DFT results

With r2SCAN, we obtain for NbTi2As3 (P63/mmc) an E_hull (compound itself excluded from the hull) of 57 meV per atom.
With r2SCAN, we obtain for La4O6F2 (Cmm2) an E_hull (compound itself excluded from the hull) of 101 meV per atom.
Calculations on Mg(OH)2·H2O (P1) with r2SCAN+rVV10 yield an E_hull (compound itself excluded from the hull) of 26 meV per atom.
With r2SCAN+U, we obtain for FeOF (P31m) an E_hull (compound itself excluded from the hull) of 50 meV per atom.
With r2SCAN+rVV10, we obtain for CoRb2O3 (C2/m) an E_hull (compound itself excluded from the hull) of 29 meV per atom.
With r2SCAN, we obtain for Ac2Pt3Si (P6/mmm) an E_hull (compound itself excluded from the hull) of 35 meV per atom and a total DOS at the Fermi energy of 0.62 per eV per atom.
Calculations on Fe(OH)Cl2·H2O (P1) with r2SCAN+rVV10 yield an E_hull (compound itself excluded from the hull) of 21 meV per atom.
With PBE, we obtain for InBaLiP2 (C2/c) an E_hull (compound itself excluded from the hull) of -48 meV per atom.
With r2SCAN, we obtain for K2Cu2CdC6N6 (C2/m) an E_hull (compound itself excluded from the hull) of 269 meV per atom.
Calculations on VCrTlCl6 (C2/m) with r2SCAN+U yield an E_hull (compound itself excluded from the hull) of 36 meV per atom.
Calculations on AuAsTe (Pca21) with r2SCAN+D4 yield an E_hull (compound itself excluded from the hull) of 28 meV per atom.
With r2SCAN+rVV10, we obtain for Li2Ca3Sb4 (P21/c) an E_hull (compound itself excluded from the hull) of 64 meV per atom.
Calculations on NaSiO3H (P1) with r2SCAN+rVV10 yield an E_hull (compound itself excluded from the hull) of 15 meV per atom.
With PBE, we obtain for Fe2MgF6 (C2/m) an E_hull (compound itself excluded from the hull) of 36 meV per atom.
Calculations on LiVH3 (R-3c) with r2SCAN yield an E_hull (compound itself excluded from the hull) of 23 meV per atom.
Calculations on FePO4 (C222) with r2SCAN yield an E_hull (compound itself excluded from the hull) of 37 meV per atom.
Calculations on Mn3NiMg2O8 (C2/m) with r2SCAN yield an E_hull (compound itself excluded from the hull) of 25 meV per atom.
With PBE, we obtain for Ir2VMg (Fm-3m) an E_hull (compound itself excluded from the hull) of 69 meV per atom.
Calculations on SnMn2Li3As (P4mm) with r2SCAN yield an E_hull (compound itself excluded from the hull) of 22 meV per atom.
Calculations on CrMnO4 (Pca21) with r2SCAN+U yield an E_hull (compound itself excluded from the hull) of 66 meV per atom.
Calculations on AuKCs2F6 (P4/mmm) with r2SCAN+rVV10 yield an E_hull (compound itself excluded from the hull) of 15 meV per atom.
With r2SCAN, we obtain for RuMn2Ge (P4/mmm) an E_hull (compound itself excluded from the hull) of 31 meV per atom and a total DOS at the Fermi energy of 0.68 per eV per atom.
Calculations on V2Mg3O5 (R3m) with r2SCAN+U yield an E_hull (compound itself excluded from the hull) of 33 meV per atom.
With r2SCAN, we obtain for ZnCuTlS2 (I-4m2) an E_hull (compound itself excluded from the hull) of 65 meV per atom.